Computed values

DFT (LDA) predicts that the (010) facet of ordered W<sub>0.5</sub>Mo<sub>0.5</sub> (Imma) (6.7 Å thick) (remark: doubtful: it includes the strain energy of another functional's geometry) has a surface energy of 3.68 J m⁻².

rev-vdW-DF2 predicts that the (110) facet of ordered Sc<sub>0.5</sub>Al<sub>0.5</sub>N (P4/mmm) (4.3 Å thick) (remark: doubtful: it includes the strain energy of another functional's geometry) has a surface energy of 1.36 J m⁻².

DFT-PBE gives the (100) facet of Cu-Zn compound Cu<sub>2</sub>Zn (C2/m) (11.8 Å thick) a surface energy of 1.29 J m⁻².

DFT-PBE gives the (11-20) facet of ordered In<sub>0.6</sub>Ga<sub>0.4</sub>As<sub>0.2</sub>Sb<sub>0.8</sub> (R3m) (4.5 Å thick) a surface energy of 0.30 J m⁻².

revPBE predicts that the (010) surface of Ca2CuO3 (Immm) (5.7 Å film) (remark: doubtful: it includes the strain energy of another functional's geometry) has a surface energy of 1.15 J m⁻².

DFT (LDA) predicts that the (100) facet of ordered ZrSi<sub>1.5</sub>Ge<sub>0.5</sub> (C2) (9.0 Å thick) (remark: doubtful: it includes the strain energy of another functional's geometry) has a surface energy of 1.78 J m⁻².

optB88-vdW gives the (0001) facet of Mo-Sn compound MoSn<sub>2</sub> (P6<sub>2</sub>22) (7.4 Å thick) (remark: doubtful: it includes the strain energy of another functional's geometry) a surface energy of 1.20 J m⁻².

DFT-PBE predicts that the (010) surface of TiWAl4 (Amm2) (9.6 Å film) has a surface energy of 1.71 J m⁻².

DFT-PBEsol predicts that the (010) surface of FeB-type TiSi (Pnma) (11.0 Å film) (remark: doubtful: it includes the strain energy of another functional's geometry) has a surface energy of 2.17 J m⁻².

PET-OMat-S (machine-learned potential) predicts that the (110) facet of Na<sub>4</sub>H<sub>3</sub>F (P4/mmm) (11.8 Å thick) has a surface energy of 0.20 J m⁻².

DFT-PBE predicts that the (11-20) facet of AuInTe<sub>2</sub> (gold indium telluride) (P3m1) (4.6 Å thick) has a surface energy of 0.09 J m⁻².

PET-OMat-S (machine-learned potential) gives the (100) facet of Cu<sub>2</sub>NI (C2) (9.3 Å thick) a surface energy of 0.24 J m⁻².

DFT-PBE predicts that the (11-20) facet of HfZrCN (R3m) (6.5 Å thick) (remark: doubtful: it includes the strain energy of another functional's geometry) has a surface energy of 3.14 J m⁻².

DFT-PBEsol gives the (110) facet of WAs (tungsten arsenide) (I4<sub>1</sub>md) (5.9 Å thick) (remark: doubtful: it includes the strain energy of another functional's geometry) a surface energy of 1.49 J m⁻².

WC gives the (110) facet of NaCl-type SrTe (11.9 Å thick) (remark: doubtful: it includes the strain energy of another functional's geometry) a surface energy of 0.64 J m⁻².

EAM (force field) predicts that the (110) facet of Ag (Fm-3m) (8.8 Å thick) has a surface energy of 1.02 J m⁻². In the lab, Ag (Fm-3m) shows a mean surface energy of 1.14 J/m² (crystal-vapor).